Relaxed structures from a DFT study of RuCpEt(CO)2 adsorbed on amorphous Al2O3 with 7.2 OH per nm²

They can include metastable forms and reference structures, such as a clean host or a free molecule. Learned potentials proposed many of the starting structures, and made any amorphous part.

A slab (Al36C9H24O63Ru), relaxed in r2SCAN+rVV10 with the first 52 atoms held:
133
Lattice="10.3634 0 0 -0.0736 10.699 0 0 0 33" pbc="T T F"
H 0.559 4.656 5
H 9.607 0.713 5.199
H 5.632 10.403 5.731
O 0.467 5.129 5.829
O 9.748 10.666 5.761
H 9.216 6.821 6.071
O 5.081 10.394 6.52
H 5.85 3.325 6.611
H 1.074 0.032 6.696
O 8.667 6.339 6.703
O 9.895 2.857 6.856
O 7.309 9.059 6.923
O 7.394 1.112 7.008
O 5.21 2.731 7.013
O 2.407 3.369 7.13
Al 9.449 4.684 7.081
Al 1.776 5.05 7.104
O 2.843 6.349 7.106
Al 8.641 10.293 7.097
O 1.708 0.529 7.281
Al 1.059 2.227 7.485
Al 5.694 1.061 7.626
O 7.882 4.029 7.639
O 9.609 8.793 7.656
Al 5.698 9.097 7.78
Al 8.473 2.212 7.85
Al 8.071 7.673 7.858
O 3.776 9.044 8.201
Al 3.864 3.176 8.336
O 0.419 4.942 8.326
O 9.387 0.712 8.424
Al 3.141 7.388 8.432
O 4.031 1.361 8.509
O 6.329 7.542 8.528
Al 2.936 10.63 8.5
O 5.972 10.427 8.972
Al 6.879 4.149 9.114
O 0.801 2.328 9.245
O 5.134 4.168 9.174
Al 10.305 8.272 9.16
O 1.593 7.613 9.329
O 9.011 7.104 9.36
O 7.605 2.534 9.503
O 2.728 4.054 9.619
Al 0.226 0.58 9.739
O 4.096 6.629 9.674
Al 0.954 4.024 9.782
O 1.936 10.629 9.955
O 7.274 5.504 10.122
Al 5.875 6.843 10.183
O 9.971 9.604 10.252
Al 4.009 4.947 10.604
Al 5.898 10.115 10.642
Al 8.886 5.94 10.718
O 10.047 4.545 10.954
Al 8.027 1.814 11.083
Al 1.988 7.264 11.08
O 9.753 1.324 11.215
O 6.377 8.442 11.199
O 4.392 10.523 11.495
O 6.896 0.555 11.573
O 2.475 5.646 11.566
O 5.233 5.974 11.618
O 0.265 7.422 11.661
Al 2.555 10.387 11.685
O 4.521 3.562 11.752
Al 10.091 9.124 11.897
O 2.743 8.525 12.06
O 7.673 3.12 12.189
O 2.309 1.423 12.324
O 8.598 5.93 12.535
O 0.886 10.215 12.529
Al 0.408 1.195 12.714
Al 3.5 2.586 12.816
Al 6.03 3.332 12.755
Al 9.624 4.358 12.812
Al 7.064 8.478 12.884
Al 5.343 0.222 13.035
O 8.812 8.63 12.964
Al 2.261 5.348 13.306
Al 5.143 6.125 13.322
O 0.28 2.904 13.366
Al 9.959 7.023 13.445
O 5.082 1.905 13.466
O 0.541 5.491 13.525
H 1.226 3.25 13.657
O 2.618 3.727 13.788
O 6.483 7.138 13.845
O 6.61 9.976 13.783
O 9.426 0.891 13.94
O 6.04 4.691 13.89
O 3.5 6.549 13.88
Al 2.858 8.319 13.926
O 3.876 9.989 13.906
O 1.004 8.023 14.163
Al 7.623 5.627 14.255
O 8.658 4.136 14.376
Al 8.035 10.646 14.635
Al 9.176 2.502 14.842
O 8.913 6.779 14.942
H 3.884 10.054 14.878
H 0.891 8.239 15.097
O 7.601 1.573 15.305
H 8.622 7.615 15.36
O 3.016 8.585 15.696
O 8.434 9.457 15.838
H 6.899 1.877 15.885
H 5.058 2.128 15.873
H 4.113 3.579 15.953
H 2.626 1.641 16.183
O 10.048 2.451 16.337
O 6.956 5.496 16.319
H 3.146 7.826 16.263
C 4.449 2.731 16.548
H 0.35 3.116 16.514
H 9.074 9.705 16.507
C 3.261 1.923 17.032
C 6.472 4.676 16.994
H 3.553 0.998 17.533
H 2.627 2.485 17.724
H 6.208 0.487 17.794
H 8.42 2.049 17.843
Ru 5.748 3.446 18.133
C 6.413 1.28 18.5
C 7.576 2.093 18.523
C 4.357 4.619 18.482
O 3.492 5.349 18.685
C 5.559 1.684 19.565
C 7.45 3.001 19.622
H 4.607 1.247 19.82
H 8.172 3.751 19.903
C 6.212 2.749 20.259
H 5.823 3.273 21.118

A slab (Al36C9H24O63Ru), relaxed in r2SCAN+rVV10 with the first 52 atoms held:
133
Lattice="10.3634 0 0 -0.0736 10.699 0 0 0 33" pbc="T T F"
H 0.559 4.656 5
H 9.607 0.713 5.199
H 5.632 10.403 5.731
O 0.467 5.129 5.829
O 9.748 10.666 5.761
H 9.216 6.821 6.071
O 5.081 10.394 6.52
H 5.85 3.325 6.611
H 1.074 0.032 6.696
O 8.667 6.339 6.703
O 9.895 2.857 6.856
O 7.309 9.059 6.923
O 7.394 1.112 7.008
O 5.21 2.731 7.013
O 2.407 3.369 7.13
Al 9.449 4.684 7.081
Al 1.776 5.05 7.104
O 2.843 6.349 7.106
Al 8.641 10.293 7.097
O 1.708 0.529 7.281
Al 1.059 2.227 7.485
Al 5.694 1.061 7.626
O 7.882 4.029 7.639
O 9.609 8.793 7.656
Al 5.698 9.097 7.78
Al 8.473 2.212 7.85
Al 8.071 7.673 7.858
O 3.776 9.044 8.201
Al 3.864 3.176 8.336
O 0.419 4.942 8.326
O 9.387 0.712 8.424
Al 3.141 7.388 8.432
O 4.031 1.361 8.509
O 6.329 7.542 8.528
Al 2.936 10.63 8.5
O 5.972 10.427 8.972
Al 6.879 4.149 9.114
O 0.801 2.328 9.245
O 5.134 4.168 9.174
Al 10.305 8.272 9.16
O 1.593 7.613 9.329
O 9.011 7.104 9.36
O 7.605 2.534 9.503
O 2.728 4.054 9.619
Al 0.226 0.58 9.739
O 4.096 6.629 9.674
Al 0.954 4.024 9.782
O 1.936 10.629 9.955
O 7.274 5.504 10.122
Al 5.875 6.843 10.183
O 9.971 9.604 10.252
Al 4.009 4.947 10.604
Al 5.896 10.112 10.639
Al 8.888 5.944 10.718
O 10.043 4.547 10.948
Al 8.028 1.813 11.081
Al 1.987 7.257 11.081
O 9.749 1.315 11.221
O 6.381 8.448 11.209
O 4.395 10.532 11.488
O 6.885 0.561 11.576
O 2.478 5.642 11.573
O 5.232 5.974 11.615
O 4.527 3.552 11.741
O 0.259 7.408 11.652
Al 2.562 10.388 11.682
Al 10.101 9.113 11.897
O 2.738 8.528 12.052
O 7.679 3.121 12.185
O 2.32 1.419 12.335
O 8.593 5.925 12.538
O 0.89 10.214 12.527
Al 0.418 1.194 12.713
Al 6.035 3.34 12.742
Al 3.508 2.59 12.818
Al 9.62 4.354 12.803
Al 7.073 8.492 12.899
Al 5.377 0.232 13.018
O 8.823 8.62 12.969
O 0.289 2.912 13.324
Al 2.262 5.352 13.321
Al 5.139 6.141 13.317
O 5.098 1.911 13.477
O 0.538 5.486 13.525
Al 9.95 7.014 13.454
H 1.22 3.255 13.639
O 2.639 3.732 13.796
O 6.483 7.147 13.847
O 6.653 10.007 13.796
O 6.042 4.701 13.867
O 3.5 6.568 13.873
Al 2.855 8.332 13.92
O 3.933 9.973 13.891
O 9.467 0.902 13.98
Al 7.618 5.617 14.241
O 0.993 8.018 14.152
O 8.658 4.126 14.377
Al 8.075 10.652 14.675
Al 9.236 2.519 14.867
H 3.94 10.024 14.865
O 8.893 6.754 14.956
H 0.846 8.334 15.052
O 7.688 1.571 15.405
H 8.613 7.592 15.376
H 4.982 1.528 15.676
O 2.994 8.66 15.672
O 8.488 9.423 15.831
H 6.999 1.874 15.996
H 2.431 2.175 16.153
O 10.285 2.587 16.244
H 2.906 7.925 16.278
O 6.793 5.377 16.355
H 0.16 3.475 16.516
H 9.046 9.661 16.572
C 4.559 1.7 16.655
O 2.458 5.827 16.721
C 5.911 4.75 16.795
C 3.212 2.051 16.89
C 3.297 5.1 17.032
Ru 4.521 3.82 17.549
C 5.241 1.668 17.919
H 6.272 1.394 18.093
C 3.046 2.241 18.3
H 2.12 2.494 18.792
C 4.295 1.99 18.924
H 4.82 6.014 19.138
C 4.912 4.948 19.345
H 7.085 4.972 19.317
H 4.499 2.065 19.98
H 4.098 4.678 20.022
C 6.266 4.65 19.963
H 6.411 3.586 20.16
H 6.38 5.176 20.919
